DFT results

[TPSS] SnPd₂Nb (space group Fm3̄m, no. 225): ΔHf = -0.3 eV per atom
[MS-B86bl] CaSiAs₂ (space group I4̄2d, no. 122): ΔHf = -0.6 eV per atom
[LDA] GaScRb₂Br₆ (space group R3̄, no. 148): ΔHf = -1.8 eV per atom
[r2SCAN-L] KCoO2 (space group P4/nmm) (remark: not the ground state): ΔHf = -1.3 eV per atom
[PBEsol] In₃SbTe₂ (space group Immm, no. 71): ΔHf = -0.2 eV per atom
[MS2] Al₂PdZr (space group Cmcm, no. 63) (remark: doubtful: it includes the strain energy of another functional's geometry): ΔHf = -0.8 eV per atom
[vdW-DF2] In₂Y₂S (space group R3̄m, no. 166): ΔHf = -1.0 eV per atom
[N12] KCuO (space group Cmcm) (remark: doubtful: it includes the strain energy of another functional's geometry): ΔHf = -0.9 eV per atom
[PBEsol] PtLaGe₃ (space group I4mm, no. 107): ΔHf = -0.8 eV per atom
[PBEsol] Zn₂LaSrSi₂ (space group P3̄m1, no. 164): ΔHf = -0.6 eV per atom
[PET-OMat-S (machine-learned potential)] Ti2PdPtZn2In2 (space group P-4m2): ΔHf = -0.4 eV per atom
[optB88-vdW] Hf₃ZrC₄ (space group Pmmm, no. 47) (remark: doubtful: it includes the strain energy of another functional's geometry): ΔHf = -1.1 eV per atom
[PET-OMat-S (machine-learned potential)] InAg₂Zr (space group P2/m, no. 10): ΔHf = -0.1 eV per atom
[PBEsol] Zn₃Hg₂CdTe₆ (space group Pmm2, no. 25): ΔHf = -0.3 eV per atom
[LDA] GaPdSrBa (space group R3m, no. 160) (remark: doubtful: it includes the strain energy of another functional's geometry): ΔHf = -0.5 eV per atom
[PET-OMAD-S (machine-learned potential)] AlGa₂PSb₂ (space group Imm2, no. 44): ΔHf = -0.2 eV per atom
[rSCAN] Al₂BaSe₄ (space group I422, no. 97) (remark: doubtful: it includes the strain energy of another functional's geometry): ΔHf = -1.5 eV per atom
[LDA] TlKS (space group P3m1, no. 156): ΔHf = -0.8 eV per atom
[HSE06+D3(BJ)] Zr₄Te₃Se₅ (space group Cm, no. 8) (remark: doubtful: it includes the strain energy of another functional's geometry): ΔHf = -1.3 eV per atom
[optB88-vdW] PdSnBi2 (space group Cmmm): ΔHf = 0.0 eV per atom
[r2SCAN+rVV10] Zn₄Mg₃Se₇ (space group R3, no. 146): ΔHf = -1.1 eV per atom
[PBEsol] Ta₂ZrC₂ (space group Immm, no. 71): ΔHf = -0.8 eV per atom
[PBEsol] AgCsO₂ (space group Pmmm, no. 47): ΔHf = -0.6 eV per atom
[TPSS] Pt₆MoAl (space group P4/mmm, no. 123) (remark: doubtful: it includes the strain energy of another functional's geometry): ΔHf = -0.4 eV per atom
[PBEsol] Nb₂AlB₆ (space group P6/mmm, no. 191): ΔHf = -0.5 eV per atom
[WC] In₂CO (space group I4̄2d, no. 122) (remark: doubtful: it includes the strain energy of another functional's geometry): ΔHf = -0.2 eV per atom
[r2SCAN] Sn₃CGe₂ (space group I4̄m2, no. 119): ΔHf = 0.5 eV per atom
[MACE-MPA-0 (machine-learned potential)] InZnTi₄N₂ (space group P6̄m2, no. 187): ΔHf = -1.1 eV per atom
[HSE06] TaTi₂Sb (space group P4/mmm, no. 123) (remark: doubtful: it includes the strain energy of another functional's geometry): ΔHf = -0.4 eV per atom
[PBEsol] Al₆PdLa₂ (space group P3̄m1, no. 164): ΔHf = -0.5 eV per atom
[SevenNet-l3i5 (machine-learned potential)] Ta3Cu2 (space group I4/mmm): ΔHf = 0.1 eV per atom
[PBEsol] TiMoZr₂Si₄ (space group Pm, no. 6): ΔHf = -0.8 eV per atom